Computed values

1. Pd2Al3 (P-3m1), interstitial N, having pushed one Pd off its site: DFT (PBEsol) (remark: not checked against measurements; a lower pair with a displaced host atom isn't counted) formation energy relative to the most stable N site in the extreme Pd-rich limit, where a native defect has zero formation energy 0.00 eV, formation energy relative to the most stable N site in the extreme Al-rich limit, where a native defect has zero formation energy 0.57 eV, formation energy relative to the most stable N site, at the midpoint of the chemical potential range 0.12 eV
2. ScSi (Cmcm), vacancy–N defect pair (Va_Sc–N_i): RPBE (remark: not checked against measurements; probably only metastable against splitting into two defects) formation energy relative to the most stable N site in the extreme Sc-rich limit, where a native defect has zero formation energy 5.03 eV, formation energy relative to the most stable N site in the extreme Si-rich limit, where a native defect has zero formation energy 0.86 eV, formation energy relative to the most stable N site, at the midpoint of the chemical potential range 2.49 eV
3. Al3V (I4/mmm), vacancy–N defect pair (Va_Al–N_i), V_Al on the 2b site, D0₂₂ type: RPBE (remark: not checked against measurements) formation energy relative to the most stable N site in the extreme Al-rich limit, where a native defect has zero formation energy 1.41 eV, formation energy relative to the most stable N site in the extreme V-rich limit, where a native defect has zero formation energy 0.00 eV, formation energy relative to the most stable N site, at the midpoint of the chemical potential range 0.35 eV
4. Pt2Al3 (P-3m1), N at a vacancy of Pt near Pt on Al's site, single substitution at one Al site, Wyckoff 2d: DFT (r2SCAN) (remark: not checked against measurements; a lower pair with a displaced host atom isn't counted) formation energy relative to the most stable N site in the extreme Pt-rich limit, where a native defect has zero formation energy 0.33 eV, formation energy relative to the most stable N site in the extreme Al-rich limit, where a native defect has zero formation energy 4.07 eV, formation energy relative to the most stable N site, at the midpoint of the chemical potential range 1.90 eV
5. Al5W (P6322), interstitial N next to a vacancy of Al, vacancy on the 2d Al site: RPBE (remark: not checked against measurements; probably only metastable against splitting into two defects) formation energy relative to the most stable N site in the extreme Al-rich limit, where a native defect has zero formation energy 2.48 eV, formation energy relative to the most stable N site in the extreme W-rich limit, where a native defect has zero formation energy 2.00 eV, formation energy relative to the most stable N site, at the midpoint of the chemical potential range 2.24 eV